Compound & Symmetry & Theory & Cell parameter a [Å] & b [Å] & Lattice parameter c [Å] & Theoretical density [g/cm3] & Mean NN distance [Å] & Average distance from Bi to its 4 nearest neighbors [Å] \\
\hline
Cu3BiSe4 & Pmm2 & r2SCAN & 4.040 & 8.233 & 5.638 & 6.336 & 2.437 & 2.799 \\